First-principles data

[r²SCAN] Nb2GeSe2 [R-3m, no. 166]: D(E) averaged from about 0.2 eV below to about 0.2 eV above EF = 0.492 states/eV per atom
[HSE] SnSrS3 [Pm-3m, no. 221]: volume = 24.7 Å³ per atom
[HSE] VZr2Te4 [P-1, no. 2]: net spin moment = 0.00 μ_B/atom
[OFR2] Cu2AgMn [R-3m, no. 166]: D(E) averaged from about 0.4 eV below to about 0.4 eV above EF = 0.385 states/eV per atom, maximum atom-resolved spin moment = 3.916 Bohr magnetons